Calculated properties

At the MS1 level, Cr3Si-type RhNb3 (+2% biaxial strain parallel to (111)) shows a density of states within about 0.2 eV of the Fermi level of 0.697 states/eV per atom, an energy relative to the unstrained cell of 11.30 meV/atom and a mean in-plane stress, positive in tension of 5.483 GPa.
According to HSE, monoclinic SnCaK4Se2Te2 (Pm, No. 6) (constrained to the K4SnPbSe2Te2 lattice) has a theoretical smallest direct gap of 1.947 eV.
According to HSE12s, rhombohedral GaVF6 (R-3, No. 148) has a net magnetic moment of 0.25 μB per atom.
At the HSE level, orthorhombic MnCr2 (Cmcm, No. 63) (-0.8% biaxial strain parallel to (010)) shows a density of states within about 0.2 eV of the Fermi level of 0.689 states/eV per atom, an energy relative to the unstrained cell of 2.520 meV/atom and a mean in-plane stress, positive in tension of -4.699 GPa.
According to SCAN0, GaAlPSb (Pmm2) has a theoretical smallest direct gap of 1.833 eV.
At the GGA-PBEsol level, tetragonal CuMgCa (P4/nmm, No. 129) shows a formation energy of -0.07 eV per atom.
According to r²SCAN, tetragonal WCdS4 (I4_1/a, No. 88) has a formation energy of -0.55 eV per atom.
At the HISS+SOC level, tetragonal SnAg2Au (I-4m2, No. 119) shows a theoretical band gap of 0.00 eV.
According to MACE-MPA-0 (machine-learned potential), triclinic ScYLa2O6 (P1, No. 1) has a bulk modulus of 122 GPa.
According to HSE, tetragonal La2Al (P4/mmm, No. 123) (constrained to the MgLa2 lattice) has a density of states within about 0.2 eV of the Fermi level of 0.871 states/eV per atom.
At the GGA-PBEsol level, In3NPAs (P3m1) (at 2 GPa) shows a density of states within about 0.2 eV of the Fermi level of 0.119 states/eV per atom.
At the optB88-vdW level, orthorhombic GaPt3Ba2 (Pmm2, No. 25) (remark: doubtful: it includes the strain energy of another functional's geometry) shows a formation energy of -0.84 eV per atom.